DFT results

compound  system  functional  summed spin population Σρ(Ca) [electrons]  summed spin population Σρ(Ga) [electrons]  summed spin population Σρ(Mg) [electrons]  summed spin population Σρ(N) [electrons]
GaN (gallium mononitride)  Ca<sub>Ga</sub>-Mg<sub>Ga</sub> pair, q = -1, S = 1/2, approximate Cs symmetry  HSE  0.05  -0.01  0.00  0.97